| crystal | space group | system | theory | remark | result |
|---|---|---|---|---|---|
| CrTaC | P3m1 | (11-20) in-plane biaxial strain of +1.5% | r2SCAN | - | volume 12.0 Å³ per atom |
| Ru2YLaGe2Si4 | Amm2 | - | r2SCAN | without LO-TO splitting | highest zone-center phonon 432 cm⁻¹ |
| AuRb2Br | Cmcm | with the lattice vectors of Rb2AuCl | PBEsol | - | lowest optical phonon at the zone centre (negative if imaginary) 18.71 cm⁻¹ |
| Zn2TaMg | Fm-3m | - | HSE12 | - | bulk modulus 104 GPa |
| MgCaK2As2 | P-4m2 | - | HISS | - | calculated band gap 2.16 eV |
| CsH2SI | Pmma | - | PBEsol | - | volume 32.8 Å³ per atom |
| OsTeSe | Pmn2_1 | - | PBEsol | - | volume 20.5 Å³ per atom |
| GaHg3Sr | I4mm | - | r2SCAN | - | density of states within about 0.2 eV of the Fermi level 0.411 states/eV per atom |
| GaB2N2P | P3m1 | - | BEEF-vdW | - | formation energy -0.10 eV per atom |
| Au7Ni | Fm-3m | - | LDA | - | volume 15.9 Å³ per atom |
| GaCu5 | Cmmm | (001) in-plane biaxial strain of -1% | PET-OMat-S (machine-learned potential) | - | energy relative to the unstrained cell 0.879 meV/atom; mean in-plane stress, positive in tension -1.177 GPa |
| Ta2La4Na2S11O | P1 | - | r²SCAN+D3(BJ) | - | mean electronic relative permittivity 6.881; long-wavelength refractive index (mean over directions) 2.623 |
| Al3PBi2 | P3m1 | - | SevenNet-l3i5 (machine-learned potential) | - | elastic constant C44 15.39 GPa; Poisson's ratio (Hill average) 0.355; longitudinal speed of sound in a polycrystal 3.601 km/s; transverse speed of sound in a polycrystal 1.709 km/s; elastic Debye temperature 187.7 K |
| TaB | Cmcm | +4.5% shear strain between [100] and [010] | rev-vdW-DF2 | - | lowest optical phonon at the zone centre (negative if imaginary) 161.4 cm⁻¹ |
| LaSeO3F | P-1 | -4.5% axial strain along [001] at fixed cross-section | r2SCAN | - | mean distance to the nearest neighbour 1.909 Å; shortest distance from F to its first shell of neighbours 2.346 Å; longest distance from F to its first shell of neighbours 2.370 Å |
| PtCu2Al | P2/m | - | LDA | - | density of states within about 0.2 eV of the Fermi level 0.322 states/eV per atom; mean Fermi velocity 6.735 10⁵ m/s |